{"compound": "orthorhombic Cd1 Hg1 Mg1 Se4 Zn1", "space_group": "Pmm2", "system": "1/1 superlattice", "method": "r²SCAN", "theoretical band gap [eV]": 0.98}
{"compound": "H1 Se2 V1", "system": "2D sheet, parallel-stacked bilayer, Se on top of Se", "method": "HISS", "theoretical band gap [eV]": 2.13}
{"compound": "tetragonal B1 C1 Co2 La1", "space_group": "I4mm", "method": "PBEsol", "volume [Å³ per atom]": 12.3}
{"compound": "trigonal Ba1 H2 Mg2 P2 Sr1", "space_group": "P3m1", "system": "2/2 superlattice", "method": "TASK", "mean electron mass [electron masses]": 0.80}
{"compound": "monoclinic Sr2CeZrN4 (strontium cerium zirconium nitride)", "space_group": "P2/c", "system": "2/2 superlattice", "method": "PET-OMat-S+D3(BJ) (machine-learned potential)", "bulk modulus [GPa]": 135}
{"compound": "tetragonal Zr-Mn-Zn compound Zr2MnZn", "space_group": "P4/mmm", "method": "LDA", "reflectance at 589 nm [%]": 56.46, "refractive index at 589 nm": 3.875, "extinction coefficient at 589 nm": 3.440, "refractive index at 193 nm": 1.066, "extinction coefficient at 193 nm": 2.298}
{"compound": "orthorhombic Co1 Fe1 Hf2 Ni2 Zr2", "space_group": "Amm2", "system": "2/2 superlattice", "method": "r²SCAN", "mean distance from Fe to its 9 nearest neighbours [Å]": 2.665}
{"compound": "orthorhombic Ba-Sr-Pt compound Ba2Sr3Pt", "space_group": "Immm", "method": "r²SCAN", "energy of formation [eV per atom]": -0.36}
{"compound": "hexagonal Co6 Ge1 Nb4 Si1", "space_group": "P-6m2", "system": "2/2 superlattice", "method": "r²SCAN", "energy of formation [eV per atom]": -0.30}
{"compound": "monoclinic HgInGaS4 (mercury indium gallium sulfide)", "space_group": "P2", "system": "2/2 superlattice", "method": "LDA", "remark": "doubtful: it includes the strain energy of another functional's geometry", "energy of formation [eV per atom]": -0.60}
{"compound": "Ca4Pt4AlCd", "space_group": "Pmmm", "system": "1 + 1 superlattice", "method": "PBEsol", "theoretical band gap [eV]": 0.00}
{"compound": "tetragonal Co4 Ge1 Mn2 Si1", "space_group": "P4/nmm", "system": "2/2 superlattice", "method": "r²SCAN", "density of states within about 0.4 eV of the Fermi level [states/eV per atom]": 0.331, "spin polarisation near the Fermi level [%]": 73.39, "largest spin moment on one atom [μB]": 3.268, "orbital moment of the most magnetic element [μB]": 0.011}
{"compound": "2H-gallium monoarsenide", "method": "PBEsol", "hole mass (harmonic mean over directions) [m_e]": 0.080, "expt.": "GaAs (zincblende, F-43m): hole mass 0.47 m_e (300 K)"}
{"compound": "RbKO2", "space_group": "Aem2", "system": "1 + 1 superlattice", "method": "WC", "energy of formation [eV per atom]": -1.28}
{"compound": "B2 PtAl", "space_group": "Pm-3m", "method": "HSE06", "density of states within about 0.4 eV of the Fermi level [states/eV per atom]": 0.265}
{"compound": "orthorhombic InGaAl2Sb4 (indium gallium aluminum antimonide)", "space_group": "P222", "method": "PBEsol", "theoretical band gap [eV]": 0.00}
{"compound": "monoclinic Ag2AlInSe4 (silver aluminum indium selenide)", "space_group": "P21", "system": "2/2 superlattice", "method": "PBEsol", "density of states within about 0.4 eV of the Fermi level [states/eV per atom]": 0.087}
{"compound": "orthorhombic La-Mn-Rh compound La2MnRh2", "space_group": "Immm", "method": "PET-OMat-S (machine-learned potential)", "shear modulus (Hill average) [GPa]": 18.48, "Young's modulus (Hill average) [GPa]": 51.04, "highest zone-centre vibration of the computed cell [cm⁻¹]": 201.3, "Poisson's ratio (Hill average)": 0.381, "longitudinal speed of sound in a polycrystal [km/s]": 3.450, "transverse speed of sound in a polycrystal [km/s]": 1.514}
{"compound": "MgGeSbAs", "space_group": "I212121", "system": "3 + 3 superlattice", "method": "HSE06", "mean electron mass [electron masses]": 0.09}
{"compound": "orthorhombic Ag1 Au1 Co2 Cu2 Sn2", "space_group": "Pmmm", "system": "1/1 superlattice", "method": "vdW-DF-cx", "density of states within about 0.4 eV of the Fermi level [states/eV per atom]": 0.673}
{"compound": "tetragonal Ag2 Al3 Cu1 Mo1 W1", "space_group": "P4mm", "system": "1/1 superlattice", "method": "OFR2", "remark": "doubtful: it includes the strain energy of another functional's geometry", "energy of formation [eV per atom]": 0.17}
{"compound": "hexagonal Nb-Ir-Ru compound Nb2Ir3Ru3", "space_group": "P-6m2", "system": "1/1 superlattice", "method": "HISS+SOC", "theoretical band gap [eV]": 0.00}
{"compound": "tetragonal ZrPdPtSi2 (zirconium palladium platinum silicide)", "space_group": "I-4m2", "method": "PBEsol", "theoretical band gap [eV]": 0.00}
{"compound": "rhombohedral Ca-Cd-Sn-Pb compound Ca4CdSnPb", "space_group": "R3m", "system": "1/1 superlattice", "method": "r²SCAN", "density of states within about 0.4 eV of the Fermi level [states/eV per atom]": 0.219}